Simulation summary

[rev-vdW-DF2] CH2 on Ru(0001) at an initial Cp coverage of 1.9 nm⁻², A = 1.59 nm² (remark: this method missed its lab check on clean surfaces): formation energy (against CH4(g) and H2(g)) = 0.50 eV
[r²SCAN] a-InGaZnO (In:Ga:Zn = 5:1:6), H atom (neighbours Zn at 1.69 Å (which has 4 O), Zn at 1.93 Å (4 O), In at 2.27 Å (5 O); nearest O at 2.54 and 2.60 Å) at interstitial H (charge -1; as H on metal; nearest metals Zn at 1.7 Å, Zn at 1.9 Å, In at 2.3 Å, Zn at 2.5 Å and Zn at 3.1 Å) (remark: such values missed their lab check, which had only other elements; a learned potential made the glass; usually not the lowest form at this charge; includes a lasting rearrangement of the glass): quadrupole coupling C_Q of ²H = 0.042 MHz, field-gradient asymmetry η = 0.41